| crystal | symmetry | case | theory | result | lab value |
|---|---|---|---|---|---|
| Na4NpO2(CO3)3 | Cc | - | r²SCAN+U | m(Np) 0.86 μB | - |
| CrMnRhGe | F-43m | - | DFT (r2SCAN) | small-sphere absorption in water over the 400–700 nm range 9.4 μm²/μm³; small-sphere absorption in water over the 700–1350 nm range 4.6 μm²/μm³ | - |
| Ba2Au3Sn4Sb | P-4m2 | 121Sb Mössbauer spectrum | DFT (r2SCAN) | δIS (Sb, rel. to InSb) -1.93 mm/s; quadrupolar coupling constant at the Sb nucleus 7.93 mm/s; Vzz at the Sb nucleus -18.1 ×10²¹ V/m²; quadrupole asymmetry parameter for antimony 0.00 | - |
| Ta2Sn | I4/mmm | - | DFT (r2SCAN) | bulk modulus B0 178 GPa | - |
| HfTa5C4 | C2/m | - | DFT (r2SCAN) | optical reflectivity R at 450 nm 46 %; optical reflectivity R at 550 nm 49 %; optical reflectivity R at 633 nm 50 %; optical reflectivity R at 650 nm 51 % | - |
| Li3VO4·8H2O | Pc | - | r²SCAN+rVV10 | mean atomic volume 8.7 Å3/atom | - |
| C10H8ClCuN2S | P-1 | - | r²SCAN+SOC | spin splitting of the valence band 0.00 meV; linear-in-k valence-band spin-splitting parameter 0.00 eV Å; spin-orbit-induced spin splitting in the conduction band 0.00 meV; conduction-band spin-splitting constant α 0.00 eV Å | - |
| Tl2CeAg2Te4 | C2/m | - | r²SCAN+rVV10 | Vzz at the Tl nucleus -3.37 ×10²¹ V/m²; quadrupole asymmetry parameter for thallium 0.68; Vzz at the Ag nucleus -1.21 ×10²¹ V/m²; quadrupole asymmetry parameter for silver 0.99 | - |
| HfMoFe4 | F-43m | - | DFT (r2SCAN) | dNN(Fe–Fe) 2.43 Å; dNN(Hf–Fe) 2.87 Å; dNN(Mo–Fe) 2.87 Å | - |
| bcc elemental antimony | - | - | r²SCAN+rVV10 | bulk modulus B0 67 GPa | Sb (trigonal, R-3m): bulk modulus = 40.4 GPa (single crystal, 295 K, Reuss value from single-crystal elastic constants) |
| Fe3Ni | P2/m | - | DFT (r2SCAN) | mean Bader basin volume V_Bader of Fe 11.3 Å^3; mean Bader basin volume V_Bader of Ni 12.1 Å^3 | - |
| KNa2VF6 | P2_1/c | - | r²SCAN+U | m(V) 1.53 μB | - |